Crystal & Symmetry & Theory & Result \\
\hline
tetragonal InCa$_{2}$O$_{3}$F & P4/nmm & r²SCAN & density-of-states mass of conduction electrons 0.42 m₀; N$_{C}$ (300 K) 6.8e+18 cm^-3; ΔE to next CB 0.69 eV; hole effective mass 0.85 m₀; hole density-of-states effective mass 2.5 m₀; VB effective density of states at 300 K 9.8e+19 cm^-3 \\
BaNpTiO6 & P-31c & r²SCAN+U & average QTAIM atomic volume of Ba 26.1 Å^3; average QTAIM atomic volume of Np 14.3 Å^3; average QTAIM atomic volume of Ti 7.0 Å^3; average QTAIM atomic volume of O 16.3 Å^3 \\
orthorhombic Pt$_{3}$IrLa$_{4}$ & Pmm2 & r²SCAN & Bader partial charge averaged over La sites 1.48 e; Bader partial charge averaged over Ir sites -1.55 e; Bader partial charge averaged over Pt sites -1.46 e \\
AgCuIn2Te4 & I-4 & HSE06 & calculated VBM–CBM gap 0.97 eV \\
SrVO2(SeO3)F & Pbca & r²SCAN & Bader partial charge averaged over Sr sites 1.72 e; Bader partial charge averaged over V sites 2.30 e; Bader partial charge averaged over Se sites 2.12 e; Bader partial charge averaged over O sites -1.07 e; Bader partial charge averaged over F sites -0.80 e \\
tetragonal Rh$_{2}$Mg$_{3}$ & I4/mmm & r²SCAN & number of 4d electrons per rhodium atom in filled states 8.9; mean energy of the filled rhodium 4d states measured from the Fermi level -1.84 eV \\
monoclinic AuNa$_{2}$Sb$_{2}$ & C2/m & r²SCAN+rVV10 & maximum ρλ over the transport axes 52.4 ×10⁻¹⁶ Ω m² \\
tetragonal Sn$_{3}$Au$_{4}$Sr$_{2}$Ge & P$\bar{4}$m2 & r²SCAN & electronic DOS at the Fermi energy 0.36 per eV per atom \\